Q: What does r²SCAN+rVV10 give for orthorhombic Sr5As4(100) surface [#64] (outermost layer As, subsurface 2 Sr, from the bulk band edges)?
A: The IP is 4.63 eV.

Task: estimate the r²SCAN+rVV10 with HSE06 band edges result for N incorporated on the O sublattice (N(O)) in beta-TeO2 (on the 8c site with fractional coordinates (0.14, 0.17, 0.97)).
Answer: photoluminescence linewidth at room temperature for recombination of a conduction-band electron with the defect in charge state 0 0.60 eV

Task: estimate the r²SCAN with HSE06 band edges result for K incorporated on the Cs sublattice (K(Cs)) in orthorhombic CsOH·2H2O [#29] (4a site (0.15, 0.4, 0.39), most favorable growth conditions for the defect).
Answer: formation energy at the VBM for charge state +1 -1.57 eV and formation energy at the VBM for charge state 0 0.24 eV

Q: What does r²SCAN+rVV10 give for a self-trapped hole (STH) in orthorhombic Te2SO7 [#31] (remark: The perfect crystal gains by a distortion that a defect or a carrier set off in another calculation, so it is probably unstable at 0 K, and these numbers are for the undistorted form)?
A: The polaron stabilization energy is 0.44 eV, the level position above the VBM is 1.58 eV and the distortion energy E_dist is 1.14 eV.

Task: estimate the r²SCAN result for a dilute Ni impurity in B2 RuAl (remark: it replaces Ru; with a chemical potential of -0.44 eV for the replaced atom).
Answer: enthalpy of solution from the pure element -0.72 eV

Q: What does r²SCAN+rVV10 give for rhombohedral Na8UO6 [#148]?
A: The E_form is -1.98 eV atom⁻¹.

Q: What does HSE give for a N–Mg defect pair (N(As)–Mg(Ga)) in ZB GaAs?
A: The pair binding energy (positive if bound) for Fermi level at the valence band maximum is 0.85 eV, the pair binding energy (positive if bound) for Fermi level in the middle of the gap is 0.85 eV, the pair binding energy (positive if bound) for Fermi level at the conduction band minimum is 0.85 eV and the pair binding energy (positive if bound) for neutral pair from neutral constituents is 0.85 eV.

Q: What does r²SCAN give for orthorhombic VCr2Ga(100) surface [#40] (outermost layer half a plane of Cr, subsurface VCrGa, pattern: 2 of 2 that end so)?
A: The displacement of surface chromium atoms away from the middle of the slab is -0.05 Å.

Q: What does r²SCAN with HSE06 band edges give for a Mg vacancy (V(Mg)) in tetragonal MgAs4 [#92] (remark: further charges may be stable)?
A: The (1-/2-) thermodynamic transition level above the valence band edge is 0.49 eV and the (1-/2-) thermodynamic transition level below the conduction band edge is 0.98 eV.

Task: estimate the r²SCAN with HSE06 band edges result for a native Ge interstitial (Ge(i)) in chalcopyrite CdGeP2 (remark: further charges may be stable).
Answer: no. of unpaired e⁻ (charge +2) 0.00, no. of unpaired e⁻ (charge +1) 1 and no. of unpaired e⁻ (charge 0) 0.00

Q: What does r²SCAN+rVV10 give for the (0001) surface of CrSiTe3 [R-3] (ending in 3 Te over Si, from the bulk band edges)?
A: The E_vac − E_CBM is 4.64 eV.

Task: estimate the r²SCAN+rVV10 result for MoTeSe [R3m].
Answer: E_exfol 24.0 meV/Å^2, exfoliation energy 81 meV atom⁻¹, exfoliation energy for a more favorable stacking order 24.3 meV/Å^2, vacuum level shift ΔE_vac across the layer 0.79 eV and layer thickness between outermost atomic planes 3.45 Å

Task: estimate the r²SCAN with HSE06 band edges result for a native Ca interstitial (Ca(i)) in takedaite (Ca3(BO3)2) (remark: further charges may be stable).
Answer: PL FWHM (300 K, hole capture, initial charge 0) 1.10 eV

Q: What does HSE give for interstitial V in V2O3(SeO3)2 [P21/c] (remark: further charges may be stable)?
A: The (5+/4+) thermodynamic transition level above the valence band edge is 0.06 eV, the (5+/4+) thermodynamic transition level below the conduction band edge is 3.24 eV, the (4+/3+) thermodynamic transition level above the valence band edge is 0.83 eV, the (4+/3+) thermodynamic transition level below the conduction band edge is 2.47 eV, the (3+/2+) thermodynamic transition level above the valence band edge is 1.42 eV and the (3+/2+) thermodynamic transition level below the conduction band edge is 1.89 eV.

Task: estimate the HSE result for a N–Al defect pair (N(O)–Al(La)) in hexagonal La2O3 [#164].
Answer: pair binding energy (positive if bound) for Fermi level in the middle of the gap 0.19 eV, pair binding energy (positive if bound) for Fermi level at the conduction band minimum -0.28 eV and pair binding energy (positive if bound) for neutral pair from neutral constituents 0.06 eV

Task: estimate the r²SCAN+rVV10 result for monoclinic C2H3CuN4S [#14].
Answer: E_exfol 20.8 meV/Å^2, exfoliation energy 27 meV atom⁻¹, monolayer ionization energy 3.38 eV and monolayer electron affinity 1.19 eV